Simulation summary

monoclinic C16H6S6 [C2/c], external pressure of 1 GPa by HSE06+D3(BJ) => calculated band gap 2.0 eV
trigonal Rb2NaCoH6 [P-3m1] by DFT-PBEsol => elastic constant C33 48.50 GPa, elastic constant C44 4.72 GPa, Poisson's ratio (Voigt–Reuss–Hill average) 0.225, aggregate compressional wave velocity VP 3.160 km/s, transverse acoustic velocity vT in polycrystalline form 1.882 km/s, θD from elastic constants 244.4 K
NaCl-type HgO, external pressure of 16 GPa by DFT-PBEsol => average DOS within approximately ±0.2 eV of the Fermi level 0.351 states/eV per atom, average electron speed at the Fermi level 3.484 10⁵ m/s
rhombohedral BaHfS3 [R-3] by DFT (LDA) (remark: doubtful: it includes the strain energy of another functional's geometry) => formation energy per atom -1.9 eV atom⁻¹
orthorhombic ScZrP2 [Imma] by MACE-MPA-0 (machine-learned potential) => formation energy per atom -1.5 eV atom⁻¹
tetragonal Ga2Al4P3Sb3 [P-4m2], under biaxial strain of -2.4% in the (001) plane by DFT-HSE06 => calculated band gap 1.0 eV
trigonal NaAg2LaP2 [P-3m1] by DFT (LDA) (remark: doubtful: it includes the strain energy of another functional's geometry) => formation energy per atom -0.7 eV atom⁻¹
tetragonal Mg4GaSn5 [P4/mmm] by r²SCAN+rVV10 => mean atomic volume 23 A^3/atom